Computed values

GaP (F-43m) with S on 3.12% of the P sites (7.7×10²⁰ cm⁻³), periodic array of neutral dopants, at the undoped r2SCAN lattice, no spin-orbit coupling by TASK on r2SCAN geometries (remark: the same calculation in HSE06 missed its lab check) => computed Δ(E<sub>C</sub> − E<sub>V</sub>) of the pristine host with the same density n of jellium-compensated electrons -0.023 eV
α-Ga2O3 (R-3c) with Ge on 3.12% of the Ga sites (1.3×10²¹ cm⁻³), periodic array of neutral dopants, at the undoped r2SCAN lattice, no spin-orbit coupling by r²SCAN (remark: the same calculation in HSE06 missed its lab check) => computed Δ(E<sub>C</sub> − E<sub>V</sub>) of the pristine host with the same density n of jellium-compensated electrons -0.018 eV, electron effective mass from the plasma frequency (undoped host in jellium, same n) 0.437 m_e, unscreened free-carrier plasma energy of the undoped crystal with as many electrons and a uniform neutralising background 2.02 eV